r2SCAN meta-GGA predicts that the neutral oxygen interstitial (O_i) in La2AgCu3As4 (space group No. 115) (30 atoms per supercell) has a largest shift of a host atom of 0.572 Å. LDA+U gives Cs2PuO2Cl4 (space group C2/m) (remark: doubtful) a calculated widest gap near the Fermi level of 1.943 eV. HSE06 hybrid DFT gives HInO2 (space group No. 198) a lattice constant a of 5.338 Å. SevenNet-l3i5 (machine-learned potential) gives Yb2PdIr3 (space group No. 166) a volume of 18.1 Å³/atom. EV93 gives PtNi8 (space group No. 139) a magnetic moment of 0.63 μB/atom. r2SCAN meta-GGA gives a substitutional nitrogen impurity at the phosphorus site (N_P) (site 2 of 2) in Hg2Ge2P3As (space group No. 5) (substituted fraction x = 1/12) a substitution energy of 1.41 eV. r2SCAN meta-GGA predicts that the neutral phosphorus self-interstitial (P_i) in Ba2Pd6SiP (space group No. 166) (30 atoms per supercell) has a largest shift of a host atom of 0.964 Å. HSE06 hybrid DFT predicts that Ac2S2Te (space group No. 164) has a calculated smallest direct gap of 3.385 eV. optPBE-vdW gives Bi substituting for As in BaNbNiAs2 (space group I-4m2) (1 in 10) (remark: doubtful: it includes the strain energy of another functional's geometry) a substitution energy of 1.56 eV. r2SCAN meta-GGA gives Mo substituting for Ti (site 1 of 3) in Ti5Co3 (space group P4/mmm) (1 in 20) a density of states within about 0.4 eV of the Fermi level of 0.766 states/eV per atom, a spin polarisation near the Fermi level of 17.13 %, a net spin moment of the cell of 10.38 μB and a largest spin moment on one atom of 1.446 μB. PET-OMat-S (machine-learned potential) predicts that CaLa2ThN4 (space group No. 139) has a lowest optical phonon at the zone centre (negative if imaginary) of 86.67 cm⁻¹. GGA-PBEsol predicts that the (110) face of Ni3Cu7 (space group No. 12) (10.2 Å thick) has a work function of 4.78 eV.